{"formula": "CsMnTaS4", "sg": "I-4", "xc": "r²SCAN", "maximum magnetic moment on an individual atom [μB]": 4.10, "magnetization [T]": 0.00, "FM stabilisation energy against the most favourable competing order [meV per magnetic atom]": -2.5}